Calculated properties

At the PET-OMat-S (machine-learned potential) level, the hexagonal AuGeY(11-20) surface (No. 186) (6.6 Å film) shows a surface energy of 1.14 J/m2. At the WC level, the (11-20) face of trigonal silicon dicarbide (SiC2) (No. 164) (8.7 Å film) (remark: doubtful: it includes the strain energy of another functional's geometry) shows a surface energy of 2.01 J/m2.